formula	symmetry	system	functional	remark	result
CsFeSb	P4/nmm	at 8 GPa	DFT-PBEsol	-	electronic density of states near the Fermi level (within about 0.2 eV) 1.025 states/eV per atom; max. atomic spin moment ms 1.605 μ_B
Mo4CrMn3	P4/mmm	+1% biaxial strain in the (001) plane	DFT-r2SCAN	doubtful	electronic density of states near the Fermi level (within about 0.2 eV) 0.914 states/eV per atom; spin polarization near EF 41.61 %; max. atomic spin moment ms 2.856 μ_B; strain energy 1.756 meV/atom; mean biaxial stress (tension positive) 2.078 GPa